Simulation summary

- GdAl2Si2 (P-3m1), neutral Al vacancy, 30-atom cell: HSE12s near-Fermi-level density of states (DOS, window half-width ≈ 0.4 eV) 0.204 states/eV per atom, spin polarization around the Fermi energy 15.71 %, total spin moment per cell 42.84 Bohr magnetons, highest spin magnetic moment among all atomic sites 7.125 Bohr magnetons
- BaMgCu2 (P63/mmc), (10-10) surface, 7.8 Å film: GGA-PBEsol (remark: doubtful) near-Fermi-level density of states (DOS, window half-width ≈ 0.2 eV) 0.474 states/eV per atom
- Zr4C2SbS (P-6m2), (11-20) facet, 5.1-Å-thick slab: r²SCAN+SOC near-Fermi-level density of states (DOS, window half-width ≈ 0.2 eV) 0.452 states/eV per atom
- ZrRu2Sn (Fm-3m), Si_Sn defect, substituted fraction x = 1/8: r²SCAN+SOC near-Fermi-level density of states (DOS, window half-width ≈ 0.4 eV) 0.201 states/eV per atom